DFT results

Compound & Space group & Functional & Atomic volume [Å3/atom] \\
\hline
Sc$_4$C$_2$PI & P$\bar{6}$m2 & r2SCAN+rVV10 & 17.4 \\